| Formula | Symmetry | Case | Theory | Remark | Result |
|---|---|---|---|---|---|
| A15 Mo₃Ge | #223 | Sb replacing Mo, 1 in every 24 substituted | HSE06 | - | electronic density of states near the Fermi level (within about 0.4 eV) 0.427 states/eV per atom |
| cubic Co1 Fe1 Ga1 Ti1 | #216 | neutral antisite Fe on the Co sublattice, vs. pure elements, 32 atoms/cell | LDA | doubtful: it includes the strain energy of another functional's geometry | ΔEf 0.19 eV |